Calculations on LiMg7 (space group P-6m2) with DFT (PBEsol) yield a ΔH<sub>f</sub> of -0.02 eV atom⁻¹.

Calculations on Ni<sub>5</sub>In<sub>4</sub>Sn (space group Cm, monoclinic) with rSCAN (remark: doubtful: it includes the strain energy of another functional's geometry) yield a ΔH<sub>f</sub> of -0.02 eV atom⁻¹.

Calculations on CdHgZnSe<sub>3</sub> (space group C222, orthorhombic) with DFT (PBEsol) yield a ΔH<sub>f</sub> of -0.46 eV atom⁻¹.

With r2SCAN+D3(BJ), we obtain for MgZnTe<sub>2</sub> (space group P-4m2, tetragonal) (remark: doubtful: it includes the strain energy of another functional's geometry) a ΔH<sub>f</sub> of -0.77 eV atom⁻¹.